Simulation summary

According to r2SCAN, NbPtAl (F-43m) has a lowest optical-branch frequency at the BZ center (negative for an imaginary mode) of 213.0 cm-1, an average lattice thermal conductivity at 300 K of 31.94 W/(m·K) and a κl,avg (300 K, no isotope scattering) of 32.14 W/(m·K).